harmonic transition-state theory on RPBE//rev-vdW-DF2 run on reaction H2* + Br* → HBr* + H* on Mo/Si-terminated tetragonal MoSi2(110) finished: log10 of the forward reaction rate per site in s⁻¹ at unit coverages and 200 °C = -1.7, log10 of the forward reaction rate per site in s⁻¹ at unit coverages and 300 °C = 0.7, log10 of the forward reaction rate per site in s⁻¹ at unit coverages and 400 °C = 2.5, log10 of the reverse rate constant in s⁻¹ at 300 °C, per site at unit coverages = 12.0
harmonic transition-state theory on optB88-vdW//rev-vdW-DF2 run on RuOF4(ads) → RuOF3(ads) + F(ads) on Ru(0001) at a Si precoverage of 11.8 nm⁻², in-plane cell area 1.02 nm² (remark: the same calculation in rev-vdW-DF2 missed its lab check on clean surfaces' barriers; the surface itself rearranges; an adsorbed state may be short-lived; it may split as it lands; the layer has a lower arrangement that the search missed; may be too fast, as any rise to the separated fragments isn't counted; further bonds break past the saddle) finished: log10(k1/s⁻¹), forward step, T = 200 °C = 12.6, log10(k1/s⁻¹), forward step, T = 300 °C = 12.7, log10(k1/s⁻¹), forward step, T = 400 °C = 12.8
harmonic transition-state theory on rev-vdW-DF2 run on reaction Hf(NH)Br3* + H* → Hf(NH)Br2* + HBr* on the Hf/N-terminated HfN(100) surface (remark: this method missed its lab check on barriers; close to its periodic image, so may depend on the cell's size; freeing the products takes more than this barrier; the path's real top is probably higher; probably too high; only an estimate, as no saddle converged; a reactant or product has no intact minimum) finished: log10 of the forward reaction rate per site in s⁻¹ at unit coverages and 200 °C = -15.6, log10 of the forward reaction rate per site in s⁻¹ at unit coverages and 300 °C = -10.3, log10 of the forward reaction rate per site in s⁻¹ at unit coverages and 400 °C = -6.6
harmonic transition-state theory on optB88-vdW//rev-vdW-DF2 run on CH3CH(CH3)NCHCH3* → CH3CH(CH3)NCCH3* + H* on Al/Cu-terminated θ-CuAl2(101) (remark: the same calculation in rev-vdW-DF2 missed its lab check on barriers) finished: log10(k1/s⁻¹), forward step, T = 200 °C = 5.3, log10(k1/s⁻¹), forward step, T = 300 °C = 6.7, log10(k1/s⁻¹), forward step, T = 400 °C = 7.7, log10 of the reverse rate constant in s⁻¹ at 300 °C, per site at unit coverages = 6.1, log10 of the probability of reaction per surface impingement from the gas at 300 °C = -0.3
harmonic transition-state theory on optB88-vdW//rev-vdW-DF2 run on HCOOH* → CHOH* + O* on Mo(321) already carrying 3.0 × 10¹⁴ (CH3)3CN/cm², in-plane cell area 1.67 nm² (remark: the same calculation in rev-vdW-DF2 missed its lab check on clean surfaces' barriers; the layer rearranges into a lower form than its reference; the layer has a lower arrangement that the search missed; counts from the reactant's rearranged layer; the search may have missed a lower arrangement of the layer) finished: log10(k1/s⁻¹), forward step, T = 200 °C = 9.6, log10(k1/s⁻¹), forward step, T = 300 °C = 10.3, log10(k1/s⁻¹), forward step, T = 400 °C = 10.7, log10 of the reverse rate constant in s⁻¹ at 300 °C, per site at unit coverages = -0.7
harmonic transition-state theory on r2SCAN+rVV10//rev-vdW-DF2 run on decomposition of CoH(PF3)4* to CoH(PF3)3* + PF3* on H-covered Co/Si-terminated CoSi(100) at 10.2 H/nm², in-plane cell area 1.56 nm² (remark: the same calculation in rev-vdW-DF2 missed its lab check on clean surfaces' barriers; only an estimate, as no saddle converged; the slab's lower magnetic state isn't used; may be too fast, as any rise to the separated fragments isn't counted) finished: log10(k1/s⁻¹), forward step, T = 200 °C = -11.1, log10(k1/s⁻¹), forward step, T = 300 °C = -7.2, log10(k1/s⁻¹), forward step, T = 400 °C = -4.5, common logarithm of the reaction probability per surface collision from the gas phase at 300 °C, layer blocking not included = -19.6
harmonic transition-state theory on r2SCAN+rVV10//rev-vdW-DF2 run on surface reaction Ti(cyclo[CCHCHCHCH])Cl3(ads) → TiCl3(ads) + cyclo[CCHCHCHCH](ads) on Ti5Si3(0001) with Si/Ti termination (remark: the same calculation in rev-vdW-DF2 missed its lab check on barriers; a bond is so stretched that an adsorbate may be little more than its pieces; run without spin, with rev-vdW-DF2's change with spin added; the program warned about an electronic state) finished: log10(k1/s⁻¹), forward step, T = 200 °C = 8.5, log10(k1/s⁻¹), forward step, T = 300 °C = 9.3, log10(k1/s⁻¹), forward step, T = 400 °C = 9.8
harmonic transition-state theory on RPBE//rev-vdW-DF2 run on surface reaction W(CH3)Br4(ads) + H(ads) → WBr4(ads) + CH4(ads) on W(110) (remark: the barrier may be far too high, as the path may not begin at the reactant's lowest pose; the path's real top is probably higher; only an estimate, as no saddle converged) finished: log10 of the forward reaction rate per site in s⁻¹ at unit coverages and 200 °C = 4.6, log10 of the forward reaction rate per site in s⁻¹ at unit coverages and 300 °C = 6.2, log10 of the forward reaction rate per site in s⁻¹ at unit coverages and 400 °C = 7.3, log10 of the reverse rate constant in s⁻¹ at 300 °C, per site at unit coverages = 1.3
harmonic transition-state theory on RPBE//rev-vdW-DF2 run on reaction Rh(cod)(Cp)* → Rh(cyclo[CH2CH2CHCHCH2CHCHCH])(Cp)* + H* on Rh(111) precovered with 7.6 CO per nm², 1.57 nm² cell, cod: 1,5-cyclooctadiene (remark: the barrier may be too high, as the path starts above the reactants' lowest state; may be too fast, as any rise to the separated fragments isn't counted; the reactant is unbound in this method, so this means little) finished: log10(k1/s⁻¹), forward step, T = 200 °C = 7.0, log10(k1/s⁻¹), forward step, T = 300 °C = 8.2, log10(k1/s⁻¹), forward step, T = 400 °C = 9.0
harmonic transition-state theory on rev-vdW-DF2 run on CO* → C* + O* on Ir(100) (remark: this method missed its lab check on barriers) finished: log10(k1/s⁻¹), forward step, T = 200 °C = -10.3, log10(k1/s⁻¹), forward step, T = 300 °C = -6.5, log10(k1/s⁻¹), forward step, T = 400 °C = -3.8, log10 of the reverse rate constant in s⁻¹ at 300 °C, per site at unit coverages = 0.2, log10 of the probability of reaction per surface impingement from the gas at 300 °C = -3.0
harmonic transition-state theory on RPBE//rev-vdW-DF2 run on reaction Ni(tmeda)Cl* → NiCl* + tmeda* on Ni(111), tmeda: tetramethylethylenediamine (remark: only an estimate, as no saddle converged) finished: log10(k1/s⁻¹), forward step, T = 200 °C = -3.3, log10(k1/s⁻¹), forward step, T = 300 °C = -0.4, log10(k1/s⁻¹), forward step, T = 400 °C = 1.6, log10 of the reverse rate constant in s⁻¹ at 300 °C, per site at unit coverages = 10.1
harmonic transition-state theory on RPBE//rev-vdW-DF2 run on CCHCHO* → CHCHC* + O* on Pt(111) finished: log10(k1/s⁻¹), forward step, T = 200 °C = -10.3, log10(k1/s⁻¹), forward step, T = 300 °C = -6.2, log10(k1/s⁻¹), forward step, T = 400 °C = -3.4, log10 of the reverse rate constant in s⁻¹ at 300 °C, per site at unit coverages = 3.5
harmonic transition-state theory on r2SCAN+rVV10//rev-vdW-DF2 run on elementary step cyclo[C(CH2CH3)CH2CH2CH2CH]* → cyclo[C(CH2CH3)CH2CH2CHCH]* + H* on the Co/Si-terminated CoSi2(110) surface (remark: the same calculation in rev-vdW-DF2 missed its lab check on barriers) finished: log10(k1/s⁻¹), forward step, T = 200 °C = 6.7, log10(k1/s⁻¹), forward step, T = 300 °C = 7.9, log10(k1/s⁻¹), forward step, T = 400 °C = 8.6, log10 of the reverse rate constant in s⁻¹ at 300 °C, per site at unit coverages = 9.0, log10 of the probability of reaction per surface impingement from the gas at 300 °C = -0.1
harmonic transition-state theory on rev-vdW-DF2 run on reaction Al(acac)Cl* → AlCl* + acac* on Al-terminated Ni2Al3(10-11), acac: acetylacetonate (remark: this method missed its lab check on barriers; no saddle was found on the path) finished: log10(k1/s⁻¹), forward step, T = 200 °C = 2.5, log10(k1/s⁻¹), forward step, T = 300 °C = 4.6, log10(k1/s⁻¹), forward step, T = 400 °C = 6.1, log10 of the reverse rate constant in s⁻¹ at 300 °C, per site at unit coverages = 5.7
harmonic transition-state theory on r2SCAN+rVV10//rev-vdW-DF2 run on reaction TiCpCl3* → Ti(cyclo[CCHCHCHCH])Cl3* + H* on Si-terminated C54-TiSi2(111) precovered with 5.1 I per nm², in-plane cell area 1.36 nm² (remark: the same calculation in rev-vdW-DF2 missed its lab check on clean surfaces' barriers; the barrier may be too high, as the path starts above the reactants' lowest state; the surface itself rearranges; the layer rearranges into a higher form than its reference, and a lower one may exist; may be too fast, as any rise to the separated fragments isn't counted) finished: log10(k1/s⁻¹), forward step, T = 200 °C = -5.8, log10(k1/s⁻¹), forward step, T = 300 °C = -2.7, log10(k1/s⁻¹), forward step, T = 400 °C = -0.5, common logarithm of the reaction probability per surface collision from the gas phase at 300 °C, layer blocking not included = -14.9
harmonic transition-state theory on r2SCAN+rVV10//rev-vdW-DF2 run on the reaction Al(MeCp)(CH3)* → Al(MeCp)* + CH3* on Al-terminated D023-ZrAl3(110) (remark: the same calculation in rev-vdW-DF2 missed its lab check on barriers) finished: log10(k1/s⁻¹), forward step, T = 200 °C = 11.2, log10(k1/s⁻¹), forward step, T = 300 °C = 11.4, log10(k1/s⁻¹), forward step, T = 400 °C = 11.6, log10 of the reverse rate constant in s⁻¹ at 300 °C, per site at unit coverages = 10.1